Calculated properties

- trigonal ULi₂Rb₃Cl₉ [P3̄m1, No. 164]: r²SCAN+U shifted to the HSE06 gap n_o(589 nm) 1.68, n (E ∥ c, λ = 589 nm) 1.69
- monoclinic V₄FeNiO₁₂ [C2, No. 5]: r²SCAN+U shifted to the HSE06 gap refractive index (589 nm, 13° from c) 2.15, refractive index along the b axis at 589 nm 2.20, index of refraction at 589 nm along a principal axis tilted 33° from a 2.32
- K2BaFeO4 [I-4]: r²SCAN+U shifted to the HSE06 gap n_o(589 nm) 2.02, n (E ∥ c, λ = 589 nm) 1.76
- trigonal Mn₂CuTl₃Cl₈ [P3̄m1, No. 164]: r²SCAN+U+rVV10 shifted to the HSE06 gap n_o(589 nm) 1.92, n (E ∥ c, λ = 589 nm) 2.02
- triclinic C₆H₁₄N₂O₂Si [P1̄, No. 2]: r²SCAN+rVV10 shifted to the HSE06 gap index of refraction at 589 nm along a principal axis tilted 34° from a 1.52, principal refractive index at 589 nm (54° from b) 1.58, refractive index (589 nm, 27° from c) 1.70
- Ag2H2P2O7 [Fddd]: r²SCAN shifted to the HSE06 gap n_a(589 nm) 1.71, refractive index along the b axis at 589 nm 1.70, n (E ∥ c, λ = 589 nm) 1.72
- monoclinic CeKCl₅ [C2/c, No. 15]: r²SCAN+rVV10 shifted to the HSE06 gap refractive index (589 nm, 12° from c) 1.80, refractive index along the b axis at 589 nm 1.96, index of refraction at 589 nm along a principal axis tilted 36° from a 1.98
- La3AcZr4O14 [R-3m]: r²SCAN shifted to the HSE06 gap n_o(589 nm) 2.07, n (E ∥ c, λ = 589 nm) 2.06
- Pb2TeS [R-3m]: r²SCAN+rVV10 shifted to the HSE06 gap n_o(589 nm) 6.16, n (E ∥ c, λ = 589 nm) 5.73
- Fe3(P2O7)2 [P1]: r²SCAN+U shifted to the HSE06 gap refractive index (589 nm, 37° from c) 1.67, index of refraction at 589 nm along a principal axis tilted 46° from a 1.76, principal refractive index at 589 nm (29° from b) 1.81
- wurtzite manganese monoxide [P6₃mc, No. 186]: r²SCAN+U shifted to the HSE06 gap n_o(589 nm) 2.13, n (E ∥ c, λ = 589 nm) 2.11; vs measured: MnO (manganosite, Fm-3m): refractive index = 2.16 (at 589 nm), refractive index = 2.19 (green light)
- monoclinic Y₂CeCs₃Te₆ [C2/m, No. 12]: r²SCAN+rVV10 shifted to the HSE06 gap n(589 nm, E ⊥ ab) 2.29, refractive index along the b axis at 589 nm 2.40, n_a(589 nm) 2.40
- monoclinic ZnRbBrCl₂ [P2₁/m, No. 11]: r²SCAN+rVV10 shifted to the HSE06 gap refractive index along the b axis at 589 nm 1.68, refractive index (589 nm, 7° from c) 1.69, refractive index n for 589 nm light polarised nearly normal to the b–c plane 1.74
- orthorhombic lanthanum tantalum oxynitride (LaTaON₂) [Fmmm, No. 69]: r²SCAN shifted to the HSE06 gap n_a(589 nm) 2.84, refractive index along the b axis at 589 nm 3.41, n (E ∥ c, λ = 589 nm) 3.94
- monoclinic CoLiNa₃TeO₆ [C2, No. 5]: r²SCAN+U shifted to the HSE06 gap n(589 nm, E ⊥ ab) 1.78, refractive index along the b axis at 589 nm 1.84, n_a(589 nm) 1.84
- triclinic NiFe₂V₃P₆O₂₄ [P1, No. 1]: r²SCAN+U shifted to the HSE06 gap principal refractive index at 589 nm (43° from b) 2.08, refractive index (589 nm, 24° from c) 2.12, index of refraction at 589 nm along a principal axis tilted 14° from a 2.14